Simulation summary

| crystal | symmetry | case | method | remark | result |
|---|---|---|---|---|---|
| Ru2NiAl3 (100) | Cmmm, orthorhombic | 8.2 Å thick layer | GGA-PBEsol | - | near-Fermi-level density of states (DOS, window half-width ≈ 0.2 eV) 0.652 states/eV per atom |
| IrNiGaBi | Pmn21 | (100) surface, 5.9 Å film | LDA | - | near-Fermi-level density of states (DOS, window half-width ≈ 0.2 eV) 0.676 states/eV per atom |
| HfC | - | thin (110)-oriented layer, thickness of about 14 Å, with substitution of the outermost Hf by Nb | GGA-PBEsol | doubtful | near-Fermi-level density of states (DOS, window half-width ≈ 0.2 eV) 0.330 states/eV per atom |
| PtAu (11-20) | P-6m2, hexagonal | 12.5 Å thick layer | LDA | - | near-Fermi-level density of states (DOS, window half-width ≈ 0.2 eV) 0.576 states/eV per atom |
| epsilon-Ti2N | P4_2/mnm, tetragonal | - | GGA-PBEsol | - | near-Fermi-level density of states (DOS, window half-width ≈ 0.2 eV) 0.501 states/eV per atom |
| CoAl2 (001) | I4/mmm, tetragonal | 8.3 Å thick layer | GGA-PBEsol | - | near-Fermi-level density of states (DOS, window half-width ≈ 0.2 eV) 1.095 states/eV per atom |
| 1T'-TaTe2 | C2/m | - | rev-vdW-DF2 | - | near-Fermi-level density of states (DOS, window half-width ≈ 0.2 eV) 0.379 states/eV per atom |
| TiSe | - | (100) film, about 10 Å thick, with B for the outermost Se | GGA-PBE | - | near-Fermi-level density of states (DOS, window half-width ≈ 0.2 eV) 0.689 states/eV per atom; spin polarization near EF -18.16 %; largest local spin magnetic moment μ_spin 0.222 μB |
| orthorhombic TiNiSi (100) | Pnma, orthorhombic | 12.3 Å thick layer | GGA-PBEsol | - | near-Fermi-level density of states (DOS, window half-width ≈ 0.2 eV) 0.606 states/eV per atom |
| ZrSeTe | P3m1, trigonal | two-dimensional crystal, 3-layer stack | LDA | - | near-Fermi-level density of states (DOS, window half-width ≈ 0.2 eV) 0.258 states/eV per atom |
| Co2Pd | - | (110) film, about 7 Å thick ({100} on the underlying cubic axes), with Ag for the outermost Pd | GGA-PBE | - | near-Fermi-level density of states (DOS, window half-width ≈ 0.2 eV) 0.876 states/eV per atom; spin polarization near EF -65.07 %; largest local spin magnetic moment μ_spin 1.874 μB |
| IrRhNiAl3 (110) | P4mm, tetragonal | 8.4 Å thick layer | GGA-PBE | - | near-Fermi-level density of states (DOS, window half-width ≈ 0.2 eV) 0.423 states/eV per atom |
| CaBGeP | - | (100) film, about 8 Å thick (on the ordered crystal's own axes), with Si for the outermost Ge | LDA | - | near-Fermi-level density of states (DOS, window half-width ≈ 0.2 eV) 0.253 states/eV per atom |
| D023-ZrGa3 | I4/mmm | (100) surface, 6.0 Å film | WC | - | near-Fermi-level density of states (DOS, window half-width ≈ 0.2 eV) 0.425 states/eV per atom |
| ordered W0.5Mo0.5O2 (010) | Cmmm, orthorhombic | 14.0 Å thick layer | GGA-PBE | - | near-Fermi-level density of states (DOS, window half-width ≈ 0.2 eV) 0.367 states/eV per atom |
| HfMoN2 | P-6m2 | (11-20) surface, 9.0 Å film | GGA-PBE | - | near-Fermi-level density of states (DOS, window half-width ≈ 0.2 eV) 0.545 states/eV per atom |
| PtTe | R-3m, rhombohedral | two-dimensional crystal, number of layers: 1 | r2SCAN+D3(BJ) | - | near-Fermi-level density of states (DOS, window half-width ≈ 0.2 eV) 0.512 states/eV per atom |
| ordered Hf0.5Zr0.5SeTe | C2/m, monoclinic | two-dimensional crystal, 2-layer stack | LDA | - | near-Fermi-level density of states (DOS, window half-width ≈ 0.2 eV) 0.191 states/eV per atom |
| In | Im-3m, cubic | - | GGA-PBE | - | near-Fermi-level density of states (DOS, window half-width ≈ 0.2 eV) 0.466 states/eV per atom; Fermi velocity averaged over the Fermi surface 15.11 10⁵ m/s |
| WHfO4 (100) | Pmmm, orthorhombic | 7.6 Å thick layer | GGA-PBE | - | near-Fermi-level density of states (DOS, window half-width ≈ 0.2 eV) 0.286 states/eV per atom |
| TiSi | Cmmm | (010) surface, 4.2 Å film | GGA-PBEsol | - | near-Fermi-level density of states (DOS, window half-width ≈ 0.2 eV) 0.536 states/eV per atom |
| Ta2Si | I4/mcm, tetragonal | - | PW91 | - | near-Fermi-level density of states (DOS, window half-width ≈ 0.2 eV) 0.567 states/eV per atom |
| Co (001) | Fm-3m, cubic | 19.0 Å thick layer | GGA-PBEsol | - | near-Fermi-level density of states (DOS, window half-width ≈ 0.2 eV) 1.148 states/eV per atom; spin polarization near EF -74.16 %; largest local spin magnetic moment μ_spin 1.845 μB |
| α-Ti | P6_3/mmc, hexagonal | - | RPBE | - | near-Fermi-level density of states (DOS, window half-width ≈ 0.2 eV) 1.078 states/eV per atom; Fermi velocity averaged over the Fermi surface 2.739 10⁵ m/s |
| CoSi2 | - | (110) film, about 10 Å thick, with W for the outermost Co | GGA-PBEsol | - | near-Fermi-level density of states (DOS, window half-width ≈ 0.2 eV) 0.495 states/eV per atom |
| ThWB4 (010) | Cmmm, orthorhombic | 4.8 Å thick layer | r2SCAN+SOC | - | near-Fermi-level density of states (DOS, window half-width ≈ 0.2 eV) 0.814 states/eV per atom |
| Co2ZrSi2 (100) | I4/mmm, tetragonal | 9.3 Å thick layer | GGA-PBEsol | - | near-Fermi-level density of states (DOS, window half-width ≈ 0.2 eV) 0.920 states/eV per atom |
| CeTe | - | thin (001)-oriented layer, ~12 Å thick | GGA-PBEsol | - | near-Fermi-level density of states (DOS, window half-width ≈ 0.2 eV) 3.832 states/eV per atom; spin polarization near EF 77.30 %; largest local spin magnetic moment μ_spin 1.004 μB |
| HfRu | - | thin (110)-oriented layer, thickness of about 11 Å, with substitution of the outermost Hf by Be | r²SCAN | - | near-Fermi-level density of states (DOS, window half-width ≈ 0.2 eV) 0.432 states/eV per atom |
| CaCo2As2 | - | thin (101)-oriented layer, film thickness ~11 Å, plane indexed on the ordered lattice, Ge replacing the outermost As atoms | rVV10 | - | near-Fermi-level density of states (DOS, window half-width ≈ 0.2 eV) 0.841 states/eV per atom |
| CoPt3Ni2 | P4/mmm, tetragonal | - | LDA | - | near-Fermi-level density of states (DOS, window half-width ≈ 0.2 eV) 1.428 states/eV per atom; spin polarization near EF -43.69 %; largest local spin magnetic moment μ_spin 1.792 μB |
| Zr4AgCu | C2/m, monoclinic | - | GGA-PBEsol | - | near-Fermi-level density of states (DOS, window half-width ≈ 0.2 eV) 0.669 states/eV per atom |